Computed values

Hf3Zr3Ru4Ir2 in Pmma, 2 + 2 superlattice; DFT-r2SCAN; formation energy from the elements: -0.83 eV per atom